HSE06 run on trigonal Ge3Te2Se (space group P-3m1, trigonal) finished: electronic contribution to the dielectric constant = 55.8, refractive index = 7.47, birefringence = 0.143, reflectance R (hν < E_g) = 0.584, high-frequency polarizability α_∞ = 33.4 Å³ per formula unit